How well do first-principles methods describe ZnSe2O5 (Pbcn)?

Formation energy. Calculations give -0.997 eV/atom with PBEsol, -1.059 eV/atom with r²SCAN+D4, -1.064 eV/atom with r²SCAN+rVV10, -1.098 eV/atom with MACE-MPA-0 (machine-learned potential) and -1.016 eV/atom with r2SCAN. In the lab it is -888.3 kJ/mol, or -1.151 eV/atom (formation enthalpy, single crystal, 298.15 K, solution calorimetry).